Q: What does GGA-PBE give for ScMn3Ga7 intermetallic (C2)?
A: The total magnetic moment per atom is 0.44 μB/atom.

Task: estimate the GGA-PBEsol result for InGaTe3 (indium gallium telluride) (P63/mmc).
Answer: mean atomic volume 31.4 Å³/atom